Computed values

PBEsol run on intermetallic Zr3Ga5 (No. 63), gallium-site lithium (site 1 of 3), 1-in-20 replacement finished: density of states N(E) averaged over approximately EF ± 0.4 eV = 0.402 states/eV per atom
WC run on InGaSeTe, indium-site lead in a sheet, 1-in-9 replacement (remark: doubtful) finished: work function φ = 4.3 eV